{"formula": "oxygen vacancy, low-density amorphous InGaZnO4, 5.24 g/cc", "case": "168-atom sample no. 7", "xc": "r2SCAN + transition-state theory", "remark": "a learned potential made the glass; not checked against measurements; corrected for the glass's own relaxation; a lower path may be missing", "log10 of the defect's diffusivity in cm²/s (at 100 °C, Fermi level at the conduction band minimum, with trapping at charge 0)": -20.3, "log10 of the defect's diffusivity in cm²/s (at 200 °C, Fermi level at the conduction band minimum, with trapping at charge 0)": -16.1, "log10 of the defect's diffusivity in cm²/s (at 300 °C, Fermi level at the conduction band minimum, with trapping at charge 0)": -13.3, "log10 of the defect's diffusivity in cm²/s (at 400 °C, Fermi level at the conduction band minimum, with trapping at charge 0)": -11.4}
{"formula": "SiClN(C(CH3)(NCH3))(CH3)* → Me-amd* + SiCl* on the Co/Si-terminated CoSi(100) surface", "case": "Me-amd: N,N'-dimethylacetamidinate", "xc": "RPBE//rev-vdW-DF2", "activation barrier from the adsorbed reactant [eV]": 0.01}
{"formula": "a-InGaZnO (In:Ga:Zn = 1:3:6)", "case": "O atom (bonded to 4 Zn; 3.78 Å from the defect) at interstitial H (charge +1; as a hydroxyl; nearest metals Zn at 2.4 Å, Zn at 2.5 Å, Zn at 2.7 Å, Ga at 2.9 Å and In at 2.9 Å)", "xc": "HSE06 on r2SCAN geometries", "remark": "such values missed their lab check; a learned potential made the glass", "quadrupole coupling C_Q of ¹⁷O [MHz]": 1.64}
{"formula": "gas-phase dissociative ionization e⁻ + SiH3(CH2SiMe3) → SiH2(CH2SiMe3)⁺ (rearranged) + H + 2 e⁻", "xc": "B2GP-PLYP-D3(BJ)//ωB97X-D3(BJ)", "remark": "not checked against measurements", "thermochemical threshold energy at 0 K [eV]": 9.89}
{"formula": "gas-phase reaction GaCl2(OtBu) → GaCl(OtBu) + Cl", "xc": "a collision-limit estimate on ωB97M(2)//PBE0-D3(BJ)", "remark": "not checked against measurements", "log10 of an upper bound on the high-pressure rate constant in s⁻¹ (200 °C)": -28.2, "log10 of an upper bound on the high-pressure rate constant in s⁻¹ (300 °C)": -20.3, "log10 of an upper bound on the high-pressure rate constant in s⁻¹ (400 °C)": -14.7}
{"formula": "freestanding HfO2 membrane with (101) faces and 8 cation layers, derived from the polar oIII polymorph (Pca2_1)", "case": "polar axis c, with 1 × (NH2⁻ added on the positive face and H⁺ added on the negative face) per 36 Å² cell", "xc": "one-shot HSE06 on r2SCAN+rVV10 orbitals and geometries", "remark": "not checked against measurements; sensitive to the arrangement of H", "change in ionisation energy from the bare film (from the bulk band edge, mean of both faces) [eV]": -0.45}
{"formula": "amorphous Ga2O3", "case": "O atom (of a hydroxyl; neighbours Ga at 1.90 Å (which has 4 O), Ga at 1.91 Å (5 O); H at 1.014 Å; 1.01 Å from the defect) at an O vacancy holding two H (charge +2; as one H on metal and a hydroxyl; the missing O was bonded to 4 Ga; nearest metals Ga at 1.8 Å, Ga at 2.1 Å, Ga at 2.2 Å, Ga at 2.4 Å and Ga at 3.3 Å)", "xc": "HSE06 on r2SCAN geometries", "remark": "such values missed their lab check; a learned potential made the glass", "quadrupole coupling C_Q of ¹⁷O [MHz]": 5.53, "field-gradient asymmetry η": 0.37}
{"formula": "pre-reaction complex for the gas-phase reaction Mo(CO)5 + HOSiH2OSiH2OH → MoH(OSiH2OSiH2OH)(CO)5", "case": "singlet; second reactant: a molecular model of a pair of neighbouring silanols; surface modeled: silica", "xc": "PBE0-D3(BJ)//ωB97X-D3(BJ)", "remark": "not checked against measurements", "enthalpy at 298 K relative to the separated reactants [kJ/mol]": -92.2}
{"formula": "VSi2", "sg": "P6222, no. 180", "case": "stoichiometric crystal", "xc": "r2SCAN + transition-state theory with r2SCAN vibrations", "remark": "this method missed its lab check on diffusion in compounds; leaves out a mechanism that could be faster; a lower path may exist; uses lower magnetic states in which it wasn't relaxed", "Arrhenius activation energy at 300 °C of the net-transport (not tracer) diffusivity of V (in the basal plane) [eV]": 6.85, "log10 of the net-transport (not tracer) diffusivity of V in cm²/s at 100 °C (in the basal plane)": -91.3, "log10 of the net-transport (not tracer) diffusivity of V in cm²/s at 300 °C (in the basal plane)": -59.0, "log10 of the net-transport (not tracer) diffusivity of V in cm²/s at 400 °C (in the basal plane)": -50.1, "prefactor of the net-transport (not tracer) diffusivity of V (in the basal plane) [cm²/s]": 20, "activation volume of the net-transport (not tracer) diffusivity of V (in the basal plane) [atomic volumes]": 1.34}
{"formula": "monoclinic ZrO2 (P21/c) alloyed with Si at 6.25% of the metal sites", "case": "stress-free, one quasi-random Zr30Si2O64 cell", "xc": "DFT (LDA)", "remark": "not checked against measurements", "shortest edge of the pseudocubic cell [Å]": 5.107, "middle edge of the pseudocubic cell [Å]": 5.118, "longest edge of the pseudocubic cell [Å]": 5.298}
{"formula": "gaseous Hf(NMe2)(OEt)", "case": "name: (dimethylamido)(ethoxo)hafnium", "xc": "ωB97M-V//ωB97X-D3(BJ)", "ground-state spin multiplicity": 1}
{"formula": "amorphous indium zinc oxide with an atomic In:Zn ratio of 1:1", "case": "Zn atom (bonded to 4 O; 3.30 Å from the defect) at interstitial H (charge -1; as H on metal; nearest metals Zn at 1.7 Å, Zn at 1.8 Å, In at 2.2 Å, Zn at 3.3 Å and Zn at 3.3 Å)", "xc": "LAK on r2SCAN geometries", "remark": "such values missed their lab check; a learned potential made the glass; usually not the lowest form at this charge; includes a lasting rearrangement of the glass", "quadrupole coupling C_Q of ⁶⁷Zn [MHz]": 21.1}
{"formula": "gas-phase dissociative electron attachment e⁻ + SnMe(NH2)3 → Sn(NH2)3⁻ + CH3", "xc": "CCSD(T)//ωB97X-D3(BJ)", "remark": "not checked against measurements", "thermochemical threshold energy at 0 K [eV]": 0.77}
{"formula": "α-Al2O3", "sg": "R-3c", "case": "In on Al's site, charge 0, atom: Al with 6 O at 1.86 to 1.96 Å, 3.7 Å from the defect", "xc": "PBEsol ΔSCF on r2SCAN geometries", "remark": "such values missed their lab check, which had only other elements", "core-level Al 2p binding-energy shift (relative to the perfect crystal) [eV]": 0.05}
{"formula": "Ge", "sg": "Fd-3m, no. 227", "case": "in hydrostatic tension", "xc": "HSE06 on r2SCAN geometries", "remark": "on a coarse k-mesh that may miss the band edges", "band gap (at r2SCAN's highest stress) [eV]": 0.00}
{"formula": "GaN", "sg": "P63mc, no. 186", "case": "hydrogen on the nitrogen sublattice at a threading mixed dislocation with b = 1/3⟨11-23⟩, Burgers vector 1/3⟨11-23⟩, line along [0001], glide plane (1-100), lowest core structure found, one defect per 10.4 Å of line", "xc": "DFT-r2SCAN", "remark": "not checked against measurements", "transition level above the bulk valence band (+2/0, at the core) [eV]": 1.31, "transition level above the bulk valence band (0/-2, at the core) [eV]": 1.95, "transition level above the bulk valence band (+2/0, in the bulk) [eV]": 1.68}
{"formula": "cyclo[CCH(O)CHCHCH]* → cyclo[CCCH(O)CHCH]* + H* on Ru(10-15)", "xc": "harmonic transition-state theory on r2SCAN+rVV10//rev-vdW-DF2", "remark": "the same calculation in rev-vdW-DF2 missed its lab check on barriers", "log10 of the forward rate constant in s⁻¹ (200 °C)": 9.0, "log10 of the forward rate constant in s⁻¹ (300 °C)": 9.8, "log10 of the forward rate constant in s⁻¹ (400 °C)": 10.4, "log10 of the backward rate constant in s⁻¹ (300 °C, per site at unit coverages)": 6.5}
{"formula": "W(110) with subsurface interstitial H", "case": "1.8 H atoms/nm², most stable site up to 2.15 Å deep", "xc": "r2SCAN+rVV10 on rescaled rev-vdW-DF2 geometries", "remark": "the same calculation in rev-vdW-DF2 missed its lab check on pure metals", "absorption energy (H taken from gaseous ½ H2, negative if exothermic) [eV]": 0.97, "energy relative to H on the surface [eV]": 1.81}
{"formula": "α-cristobalite SiO2(101) surface with 4.9 single silanols/nm²", "case": "etch step (*O)3SiCl + HF(g) → (*O)3SiF + HCl(g) (HF replacing Cl), 1.63 nm² cell", "xc": "RPBE//r2SCAN+rVV10", "remark": "r2SCAN+rVV10 missed its lab check on barriers; a higher saddle may lie on the way", "activation barrier (from the adsorbed state) [eV]": 1.80, "transition-state energy (relative to the separated reactants) [eV]": 1.39, "reverse barrier (from the adsorbed products) [eV]": 2.05}
{"formula": "dissociative attachment (e + SO → S + O⁻, gas phase)", "xc": "PBE0-D3(BJ)//ωB97X-D3(BJ)", "remark": "not checked against measurements", "thermochemical threshold energy at 0 K [eV]": 4.04}
{"formula": "aqueous half-reaction [Mn(OH)(H2O)5]²⁺ + e⁻ ⇌ [Mn(OH)(H2O)5]⁺", "xc": "r2SCAN-D4/SMD//B3LYP-D4 with no outer waters and a literature proton hydration energy", "remark": "the same calculation in ωB97M-V/SMD missed its lab check; the method's mean absolute error on like measurements is 0.26 V", "standard reduction potential vs SHE [V]": 0.58}
{"formula": "ZrBeSi", "sg": "P63/mmc", "case": "r2SCAN structure", "xc": "HSE06 + Boltzmann transport with a constant mean free path", "remark": "the same calculation in r2SCAN missed its lab check", "ordinary weak-field Hall coefficient at 295 K (negative if electron-like) (field along a) [×10⁻¹⁰ m³/C]": -6.29, "ordinary weak-field Hall coefficient at 295 K (negative if electron-like) (field along c) [×10⁻¹⁰ m³/C]": -29.0, "ordinary weak-field Hall coefficient at 295 K (negative if electron-like) (averaged over directions) [×10⁻¹⁰ m³/C]": -13.9}
{"formula": "adsorbate-free Co(0001)", "case": "O atom (bonded to 3 Co of the surface; one of 3 alike) of reacted O3 (split into 3 × O (on Co)), coverage 1.19 per nm²", "xc": "PBEsol ΔSCF on r2SCAN+rVV10 geometries", "remark": "other products may be lower", "core-level O 1s binding energy (from the Fermi level, calibrated to one measured line) [eV]": 529.73}
{"formula": "antipolar orthorhombic (Pbca) Hf0.75Zr0.25O2 with uncompensated vacancies on 4.69% of the O sites", "case": "stress-free, one quasi-random Hf24Zr8O61 cell", "xc": "r2SCAN+rVV10", "effective coordination number of Hf": 6.7, "mean bond length of Hf [Å]": 2.132, "effective coordination number of Zr": 5.9, "mean bond length of Zr [Å]": 2.140, "effective coordination number of O": 3.4, "mean bond length of O [Å]": 2.132}
{"formula": "a-InGaZnO (In:Ga:Zn = 3:1:1)", "case": "Zn atom (with a share of the trapped electrons; neighbours O at 1.89, 1.98 and 2.27 Å; nearest metal Ga at 2.33 Å; 1.76 Å from the defect) at an O vacancy holding one H (charge -1; as H on metal; the missing O was bonded to 2 In and 1 Zn; nearest metals Ga at 1.1 Å, Zn at 1.8 Å, Zn at 2.0 Å, In at 3.3 Å and Zn at 3.4 Å)", "xc": "LAK ΔSCF on r2SCAN geometries", "remark": "not checked against measurements; a learned potential made the glass; it may ionize in a larger cell; metals trap two of the electrons, and in HSE06 such forms are almost never as stable as charge +1; without the cell's charged background, about 0.2 eV higher per unit of positive charge", "core-level Zn 2p binding-energy shift (relative to its element's mean in the defect-free film) [eV]": -0.16}
{"formula": "third transition state in the aqueous cleavage of the Si-Ge bond of Si(GeH3)2(OH)-GeH3 (a cluster model of SiGe) by water", "case": "3 further explicit waters, in pure water, associative path; at this point: Si-Ge breaks and H transfer", "xc": "ωB97M-V/SMD//B3LYP-D4", "Si-Ge Wiberg bond order (bond to the leaving group)": 0.65, "intrinsic atomic orbital charge on the central Si [e]": 0.90, "intrinsic atomic orbital charge on the leaving Ge [e]": -0.08}
{"formula": "clean TiN(100) surface", "case": "surface Ti atom (bonded to 5 N, and to F of the adsorbate; 0.1 Å below the adsorbate-free surface's top heavy atom; one of 2 alike) beside intact adsorbed hexafluorobutadiene, coverage 0.86 per nm²", "xc": "RPBE ΔSCF on r2SCAN+rVV10 geometries", "remark": "its lab check passed, but had no case like this; partly dissociated, with a bond stretched by over 18%; at best metastable, as a reacted form is lower", "core-level Ti 2p3/2 binding-energy shift (relative to the substrate's own line) [eV]": 0.26}
{"formula": "otherwise H-covered Si(001)-2×1 with rebonded SB steps", "case": "reaction Si2Cl6(g) → Si2Cl5* + Cl* (dissociative adsorption) at two neighbouring rebonded atoms at a step's foot (bare Si and bare Si), 4.73 nm² cell", "xc": "HSE06-D3(BJ)//r2SCAN+rVV10", "remark": "not checked against measurements", "adsorption energy before reaction (negative if bound) [eV]": -1.65, "reaction energy (from the separated reactants to the product) [eV]": -3.21}
{"formula": "the gas-phase dissociation InPhCl2⁻ → InCl2 + Ph⁻", "xc": "ωB97M-V//ωB97X-D3(BJ)", "remark": "not checked against measurements", "dissociation energy at 0 K [eV]": 3.75}
{"formula": "O loss from MoO2Cl2* to give MoOCl2* and O* on the Si-terminated (112) facet of tetragonal-phase MoSi2 already carrying 8.1 Cl adatoms per nm²", "case": "1.24 nm² cell", "xc": "harmonic transition-state theory on RPBE//rev-vdW-DF2", "remark": "the surface itself rearranges; the layer rearranges into a higher form than its reference, and a lower one may exist; it may split as it lands; the layer has a lower arrangement that the search missed; may include a further rebuilding of the surface; may be too fast, as any rise to the separated fragments isn't counted; the reactant is unbound in this method, so this means little", "log10 of the forward rate constant in s⁻¹ (200 °C)": 8.8, "log10 of the forward rate constant in s⁻¹ (300 °C)": 9.5, "log10 of the forward rate constant in s⁻¹ (400 °C)": 10.1}
{"formula": "gas-phase bond fission of TiCl3(O2CH) yielding TiCl2(O2CH) + Cl", "xc": "ωB97M-V//ωB97X-D3(BJ)", "remark": "not checked against measurements", "bond dissociation energy at 0 K [eV]": 3.01}
{"formula": "reaction CCCC* → 2 C2* on Ni-terminated δ-Ni2Si(100) (axes b < a < c)", "xc": "rev-vdW-DF2", "remark": "this method missed its lab check", "activation barrier from the adsorbed reactant [eV]": 0.99}